DFT results

According to PBEsol, HgInPTe (R3m) (remark: without LO-TO splitting) has a maximum zone-center phonon frequency (no LO-TO splitting) of 290 1/cm. At the r2SCAN level, ordered Cd0.5Hg0.5S (Pna21) (-0.75% biaxial strain in the (001) plane) shows a CBM effective mass of 0.09 mₑ. At the TM level, UAl2 (Fd-3m) (+3% uniaxial strain along [001]) shows a magnetic moment per atom of 0.89 μ_B/atom. According to HSE06, SbAsTe3 (Pm) (Pm order with 50% unlike pairs) (remark: doubtful: it includes the strain energy of another functional's geometry) has a ΔE vs. P21/m order of -3.944 meV atom⁻¹. According to r2SCAN-L, HfCuIn (P-62m) (+1.5% biaxial strain in the (0001) plane, other dimensions held) has a DOS near EF (about ±0.2 eV) of 0.380 states/eV per atom, a strain energy of 7.644 meV atom⁻¹ and an average in-plane stress (tensile positive) of 4.034 GPa. According to HSEsol, MoNi3 (R-3m) has a DOS near EF (about ±0.2 eV) of 0.548 states/eV per atom, a spin polarization near the Fermi level of -18.52 % and a maximum local spin moment of 1.066 μ_B. At the HSE06 level, Zr3Ta3In2 (I4mm) shows a ΔEf of -0.15 eV per atom. At the r2SCAN+rVV10 level, Hg4SnS5 (R-3m) (remark: doubtful: it includes the strain energy of another functional's geometry) shows a ΔEf of -0.23 eV per atom.